First-principles data

Compound; Space group; Theory; Centre of the most intense infrared absorption band [cm⁻¹]; Maximum IR mode intensity [km/mol]; sum of IR intensities [km/mol]; Maximum polar LO phonon wavenumber [cm⁻¹]
TiFeRuSi; F-43m; r²SCAN; 285; 5234; 6232; 407
YAg3S3; R-3; r²SCAN; 233; 1362; 2628; 306
Sr2CuO3 (distrontium cuprate); Immm; PBEsol+U; 445; 661; 3291; 574
BiSbSe3; Pnma; r²SCAN+rVV10 and r²SCAN; 89; 966; 2248; 207
VSiO9P2; P4/ncc; r²SCAN+U and HSE06; 1199; 2844; 11670; 1335
PtBa3S2; Immm; r²SCAN+rVV10 and r²SCAN; 169; 612; 1876; 242
AlNi2YSr2O7; Ima2; r²SCAN+U and HSE06; 336; 958; 8299; 889
CaAg2SiSe4; I222; r²SCAN+rVV10 and r²SCAN; 404; 395; 1935; 425
SrO2 (strontium peroxide); C2/c; r²SCAN; 225; 207; 772; 414
Nb2Tl5S4Br9; Immm; r²SCAN+rVV10 and r²SCAN; 56; 202; 1509; 579
ilmenite-type magnesium metagermanate; -; r²SCAN; 511; 1123; 3370; 758
NbCs2F6; C2/m; PBEsol+U; 496; 622; 2218; 587